W$_2$MoN$_3$ in Amm2, #38 (ε$_{biax}$ = -3% in the (010) plane) was studied in PBE, where its lattice parameter a equals 2.801 Å, its length of lattice vector b equals 2.940 Å, its cell parameter along the c axis equals 14.49 Å, its crystal density equals 14.07 g/cm³, its ⟨d$_{NN}$⟩ equals 2.147 Å and its minimum distance from N to its nearest neighbors equals 2.121 Å.
W3Mo5N8 in P-3m1 (-1% uniaxial strain along [1-100]) was studied in PET-OMat-S (machine-learned potential), where its V/N equals 10.1 Å³/atom.